DFT results

Crystal  Case  Theory  Remark  Segregation energy relative to a substitutional site in bulk WSi2 (negative = favorable segregation) [eV]
C11b WSi2 with S substituted on W sites at the (103)[010] symmetric tilt grain boundary  W substitutional site, 2.0 Å off the boundary plane, 1 solute/1.00 nm²  DFT (r2SCAN)  not checked against measurements  -1.28